First-principles data

M-yttrium tantalate by GGA-PBE → structural energy difference relative to the C2/m form -47.95 meV/atom
rutile titanium dioxide by DFT-LDA (remark: doubtful: it includes the strain energy of another functional's geometry) → structural energy difference relative to the C2/m form 3.16 meV/atom
titanium monoxide (P-6m2) by revPBE (remark: doubtful: it includes the strain energy of another functional's geometry) → structural energy difference relative to the C2/m form 78.41 meV/atom
B2 TiCu (Pm-3m) by DFT-LDA (remark: doubtful: it includes the strain energy of another functional's geometry) → structural energy difference relative to the C2/m form -67.79 meV/atom
Al-Cu compound Al2Cu (P4/mmm) by GGA-PBE (remark: doubtful: it includes the strain energy of another functional's geometry) → structural energy difference relative to the C2/m form 42.94 meV/atom